First-principles data

Q: What does HSE06 give for Au_Al (site 4 of 4) in kyanite (Al2SiO5) in P-1 (1 in 8)?
A: The lattice constant a is 5.687 Å, the lattice constant b is 7.219 Å, the lattice constant c is 7.978 Å, the mean distance from the doped site to its 6 nearest neighbours is 2.123 Å and the change in volume per atom is 4.868 %.

Q: What does PET-OMat-S (machine-learned potential) give for Sb_Pd in CsCl-type PdIn (1 in 16)?
A: The substitution energy is 2.31 eV.

Q: What does r2SCAN+rVV10 give for Mo substituting for Fe in FePd3 in P63/mmc (1 in 6)?
A: The density of states within about 0.4 eV of the Fermi level is 0.689 states/eV per atom, the spin polarisation near the Fermi level is -38.92 %, the net spin moment of the cell is 21.93 μB and the largest spin moment on one atom is 3.633 μB.

Task: estimate the sX-LDA result for the (10-10) Ca3STe2 surface in P6_3/mmc (3.7 Å film).
Answer: ionization potential 4.10 eV

Task: estimate the HSEsol result for the (11-20) Sr2CuO2Br surface in R-3m (8.0 Å film).
Answer: theoretical band gap 3.04 eV

Q: What does r2SCAN+D3(BJ)-ATM+SOC give for the (10-10) BaIrGa2 surface in P6_3/mmc (7.4 Å film)?
A: The density of states within about 0.2 eV of the Fermi level is 0.857 states/eV per atom.

Task: estimate the PET-OMat-S (machine-learned potential) result for SrPd2Al in R-3m.
Answer: elastic constant C44 16.95 GPa, Poisson's ratio (Hill average) 0.316, longitudinal speed of sound in a polycrystal 3.732 km/s, transverse speed of sound in a polycrystal 1.935 km/s and elastic Debye temperature 228.2 K

Q: What does HSE06 give for the (001) surface of Fe4Pd4Ni in I4/mmm (3.6 Å film) (remark: doubtful: the run may have ended in a false, metastable or unconverged electronic or spin state)?
A: The work function is 4.44 eV.

Task: estimate the OFR2 result for V_Au^{0} in ScNi4Au in F-43m (24-atom cell).
Answer: density of states within about 0.4 eV of the Fermi level 1.065 states/eV per atom

Task: estimate the BEEF-vdW result for the (010) ordered Rb0.4Na0.6Br surface in C2/m (8.9 Å film) (remark: doubtful: it includes the strain energy of another functional's geometry).
Answer: surface energy 0.28 J/m²

Task: estimate the r²SCAN result for the (11-20) RhPt3 surface in R-3m (5.5 Å film).
Answer: work function 5.32 eV

Q: What does PBEsol give for Y3Cu4Si2 in C2/m?
A: The volume is 17.9 Å³ per atom.

Q: What does r²SCAN give for Ta_Pt^{0} in TaRu2Pt in P4/mmm (32-atom cell)?
A: The density of states within about 0.4 eV of the Fermi level is 0.711 states/eV per atom.

Task: estimate the LDA result for CoPtGe4 in R-3m (remark: doubtful: it includes the strain energy of another functional's geometry).
Answer: energy of formation -0.30 eV per atom

Q: What does r2SCAN-L give for Sb_S (next to 3 Mo) in MoTaS4 in P-6m2 (1 in 16)?
A: The density of states within about 0.4 eV of the Fermi level is 0.537 states/eV per atom.

Q: What does HSE06 give for the (110) surface of PbSn2S2Se in Cmc21 (11.3 Å film) (remark: doubtful: the cell's symmetry or starting geometry may have kept it from a lower structure)?
A: The electron affinity is 3.17 eV.